DFT results

Formula  Symmetry  System  Functional  Remark  Result
monoclinic zirconium oxide  -  Mg-Y pair (Mg_Zr–Y_Zr), charge 0, spin 1/2, about C1 symmetry, nucleus: O with 3 Zr at 2.06 to 2.16 Å, 3.33 Å from the atom with the most spin  r²SCAN on HSE06 geometries  in a test radical the isotropic part was over 25% off the all-electron value  isotropic ¹⁷O hyperfine constant A_iso -18.3 MHz; ¹⁷O dipolar hyperfine coupling T (A∥ = a_iso + 2T) -15.1 MHz
monoclinic hafnium dioxide  P21/c, #14  S-Ta pair (S_O–Ta_Hf), charge 0, spin 1/2, on the O site with 3 Hf at a mean 2.08 Å, about C1 symmetry, nucleus: O with 1 Ta at 2.11 Å and 3 Hf at 2.15 to 2.24 Å, 2.11 Å from the atom with the most spin  PBEsol on HSE06 geometries  -  isotropic ¹⁷O hyperfine constant A_iso 0.29 MHz; ¹⁷O dipolar hyperfine coupling T (A∥ = a_iso + 2T) -3.00 MHz; ¹⁷O NQCC 1.01 MHz; integrated spin magnetization in the atom's Voronoi volume 0.029 electrons
cubic magnesia  Fm-3m, #225  Na-Na pair (Na_Mg–Na_Mg), charge -1, spin 1/2, about C2v symmetry, nucleus: O with 4 Mg at 2.00 to 2.07 Å and 2 Na at 2.21 Å, 3.37 Å from the atom with the most spin  PBEsol on HSE06 geometries  HSE06, which gave the structure, may spread the hole too far  isotropic ¹⁷O hyperfine constant A_iso -2.22 MHz; ¹⁷O dipolar hyperfine coupling T (A∥ = a_iso + 2T) -10.4 MHz; ¹⁷O NQCC -0.52 MHz; integrated spin magnetization in the atom's Voronoi volume 0.070 electrons
α-aluminium oxide  R-3c, #167  Ge-La pair (Ge_Al–La_Al), charge 0, spin 1/2, about C1 symmetry, nucleus: O with 3 Al at 1.84 to 1.96 Å and 1 Ge at 1.94 Å, 1.94 Å from the atom with the most spin  PBEsol on HSE06 geometries  this charge is never the stable one  isotropic ¹⁷O hyperfine constant A_iso -127 MHz; ¹⁷O dipolar hyperfine coupling T (A∥ = a_iso + 2T) -21.8 MHz; ¹⁷O NQCC 2.34 MHz; integrated spin magnetization in the atom's Voronoi volume 0.135 electrons
HfZrO4  Pc  Rh on Hf's site, polar orthorhombic phase, Hf and Zr in alternate (001) planes, charge +1, spin 1, about C1 symmetry, nucleus: O with 1 Rh at 1.96 Å and 2 Zr at 2.06 to 2.21 Å, 1.96 Å from the atom with the most spin  DD-PBE0 on HSE06 geometries  -  isotropic ¹⁷O hyperfine constant A_iso -6.12 MHz; ¹⁷O dipolar hyperfine coupling T (A∥ = a_iso + 2T) -4.92 MHz; ¹⁷O NQCC -7.41 MHz; integrated spin magnetization in the atom's Voronoi volume 0.043 electrons
monoclinic gallia  -  Ca-Hf pair (Ca_Ga–Hf_Ga), charge +1, spin 1/2, on the Ga site with 6 O at a mean 2.00 Å and the Ga site with 6 O at a mean 2.00 Å, about C1 symmetry, nucleus: O with 3 Ga at 1.84 to 1.97 Å, 2.77 Å from the atom with the most spin  PBEsol on HSE06 geometries  -  isotropic ¹⁷O hyperfine constant A_iso -11.9 MHz; ¹⁷O dipolar hyperfine coupling T (A∥ = a_iso + 2T) -18.8 MHz; ¹⁷O NQCC 3.13 MHz; integrated spin magnetization in the atom's Voronoi volume 0.120 electrons
rutile germanium oxide  P42/mnm, #136  As-Si pair (As_Ge–Si_Ge), charge 0, spin 1/2, about C2v symmetry, nucleus: O with 1 Si at 1.78 Å, 1 Ge at 1.93 Å and 1 As at 1.95 Å, 1.95 Å from the atom with the most spin, mean of 2 alike  HSE06 hybrid DFT  this charge is never the stable one  isotropic ¹⁷O hyperfine constant A_iso -88.3 MHz; ¹⁷O dipolar hyperfine coupling T (A∥ = a_iso + 2T) -17.2 MHz; ¹⁷O NQCC 7.84 MHz; EFG asymmetry parameter η 0.09; integrated spin magnetization in the atom's Voronoi volume 0.102 electrons; net s-electron spin within the atom's projector augmented-wave sphere 0.010 electrons
HfSiO4  I41/amd  Co on Hf's site, charge 0, spin 5/2, about Cs symmetry, nucleus: O with 1 Si at 1.62 Å, 1 Co at 2.10 Å and 1 Hf at 2.10 Å, 2.1 Å from the atom with the most spin, mean of 2 alike  DD-PBE0 on HSE06 geometries  -  isotropic ¹⁷O hyperfine constant A_iso -10.8 MHz; ¹⁷O dipolar hyperfine coupling T (A∥ = a_iso + 2T) -4.82 MHz; ¹⁷O NQCC 3.61 MHz; integrated spin magnetization in the atom's Voronoi volume 0.128 electrons
cubic yttrium(III) oxide  Ia-3, #206  Ge-vacancy pair (Ge_Y–Vac_O), charge 0, spin 1/2, on the Y site with 6 O at a mean 2.28 Å, about C1 symmetry, nucleus: O with 4 Y at 2.21 to 2.35 Å, 3.86 Å from the atom with the most spin  HSE06 hybrid DFT  this charge is never the stable one  isotropic ¹⁷O hyperfine constant A_iso -11.5 MHz; ¹⁷O dipolar hyperfine coupling T (A∥ = a_iso + 2T) -2.70 MHz; integrated spin magnetization in the atom's Voronoi volume 0.038 electrons; net s-electron spin within the atom's projector augmented-wave sphere 0.001 electrons; Np↑ − Np↓ in the atom's PAW sphere 0.011 electrons
InGaZnO4  P2/m  Rh on Ga's site, Ga and Zn ordered in rows, charge -1, spin 1/2, about Cs symmetry, nucleus: O with 2 Ga at 1.87 to 2.15 Å and 2 Zn at 1.99 Å, 3.67 Å from the atom with the most spin  DD-PBE0 on HSE06 geometries  -  isotropic ¹⁷O hyperfine constant A_iso -8.36 MHz; ¹⁷O dipolar hyperfine coupling T (A∥ = a_iso + 2T) -1.13 MHz; ¹⁷O NQCC -2.57 MHz; integrated spin magnetization in the atom's Voronoi volume 0.008 electrons
α-quartz silicon dioxide  -  Mg-Mg pair (Mg_Si–Mg_Si), charge -1, spin 1/2, about C1 symmetry, nucleus: O with 1 Si at 1.56 Å and 1 Mg at 1.88 Å, 2.49 Å from the atom with the most spin  PBEsol on HSE06 geometries  -  isotropic ¹⁷O hyperfine constant A_iso -15.5 MHz; ¹⁷O dipolar hyperfine coupling T (A∥ = a_iso + 2T) -10.7 MHz; ¹⁷O NQCC -2.00 MHz; integrated spin magnetization in the atom's Voronoi volume 0.069 electrons
tetragonal strontium titanium oxide  I4/mcm, #140  Pt dopant on a Ti site (Pt_Ti), charge +1, spin 1/2, about C1 symmetry, nucleus: O with 1 Pt at 1.94 Å, 1 Ti at 2.04 Å and 3 Sr at 2.66 to 2.78 Å, 1.94 Å from the atom with the most spin  PBEsol on HSE06 geometries  some of the distortion may be the host's own  isotropic ¹⁷O hyperfine constant A_iso -3.52 MHz; ¹⁷O dipolar hyperfine coupling T (A∥ = a_iso + 2T) -17.2 MHz; ¹⁷O NQCC -6.24 MHz; integrated spin magnetization in the atom's Voronoi volume 0.115 electrons